Simulation summary

r2SCAN predicts that diffusion of the interstitial H along the coincidence interface of RuAl(110) with Ta-terminated WC-type TaN(0001) (6:10 heterointerface supercell, azimuthal angle 24.7°, misfit strain of 1.6% and -0.5% accommodated in TaN) (remark: this method missed its lab check; an idealized interface) has a migration barrier (along [001]) of 0.55 eV, a migration barrier (along [1-10]) of 0.55 eV, a migration barrier in the easiest direction minus the bulk's of 0.35 eV and a migration barrier in the easiest direction minus the bulk's, plus the segregation energy of -0.07 eV. HSE06 ΔSCF predicts that an O atom (bonded to 1 H at 0.98 Å, 1 Si at 1.66 Å and 1 Hf at 2.35 Å; bonded to the added H; 0.7 Å into the amorphous SiO2 from the interface) at interstitial H (charge +1; 0.9 Å into the amorphous SiO2 from the interface) in a stack of amorphous HfO2 on amorphous SiO2 (remark: atoms' shifts narrowly missed their lab check; one small model of the interface; includes this model's interface dipole) has a core-level O 1s binding-energy shift (relative to the mean line inside the amorphous HfO2 without the defect) of 3.12 eV. rev-vdW-DF2 gives the reaction Al(dmap)I* → Al(dmap)* + I* on Al/Cu-terminated η2-CuAl(001) (axes b < c < a) (dmap: 1-dimethylamino-2-propoxide) (remark: this method puts whole depositions too far uphill) a reaction energy (each species adsorbed separately) of 0.03 eV. HSE06 ΔSCF on r2SCAN+rVV10 geometries gives a C atom (bonded to 2 H and 2 C) of intact adsorbed (3-aminopropyl)triethoxysilane on a-SiO2 (4.1 F/nm²) (adsorbed at an areal density of 0.69/nm²) (remark: not checked against measurements; one small patch, and a learned potential made the glass; the surface is metastable, as it has a lower form) a core-level C 1s binding-energy shift (relative to C bonded to 2 H and 2 C in gaseous APTES) of 0.54 eV. r2SCAN+rVV10 predicts that the etch step *OH + *OH → *O + H2O(g) (H2O forming from OH and a neighbouring OH; once the site has reacted with 2 HF) on bare (111) surface of cubic bixbyite In2O3 (supercell cross-section 1.78 nm²) (remark: not checked against measurements; a better way to the gas may need less; the product is barely a minimum) has a desorption energy of the gaseous product of 1.34 eV. binary-encounter-Bethe (BEB) theory on G0W0 levels//ωB97X-D3(BJ) predicts that gaseous Al(nBu)Cl2 (name: butyldichloroaluminium) (remark: not checked against measurements) has a total electron-impact ionization cross section at 12 eV of 0.264 Å², a total electron-impact ionization cross section at 15 eV of 2.67 Å², a total electron-impact ionization cross section at 20 eV of 7.75 Å², a total electron-impact ionization cross section at 30 eV of 14.8 Å², a total electron-impact ionization cross section at 50 eV of 20.2 Å² and a total electron-impact ionization cross section at 70 eV of 21.1 Å². r2SCAN predicts that an O atom (bonded to 3 In and 1 Zn; 3.69 Å from the defect) at an O vacancy with one H 3.6 Å away (charge -1; as H on metal; the missing O was bonded to 2 In and 1 Zn; the metals nearest to the vacant site are In at 1.6 Å, In at 2.1 Å, In at 2.2 Å, Zn at 2.6 Å and Zn at 3.1 Å) in non-crystalline In–Ga–Zn oxide with [In]:[Ga]:[Zn] = 3:1:1 (remark: not checked against measurements; a learned potential made the glass; it may ionize in a larger cell; metals trap two of the electrons, and in HSE06 such forms are almost never as stable as charge +1; without the cell's charged background, about 0.2 eV higher per unit of positive charge; with the core hole its sign may differ) has an initial-state O 1s binding-energy shift (relative to its element's mean in the defect-free film) of -0.28 eV and an initial-state O 1s binding-energy shift (relative to the same atom without the defect) of 0.14 eV. r2SCAN predicts that Ga-segregated Mo(110)/TiN(001) coincidence interface (0.84 nm² of interface per solute atom, surface cell ratio 12:10, relative rotation 26.2°, residual TiN strain -1.9% / -4.1%) (remark: not checked against measurements; an idealized interface, with no sites tried inside the TiN; the fracture surfaces are metastable) has a free-surface segregation energy from a substitutional site in bulk Mo (negative if bound) (solute on the TiN fracture surface) of 1.11 eV.